GeSiO4 [Cmmm] was studied in B1WC, where its calculated band gap equals 4.92 eV.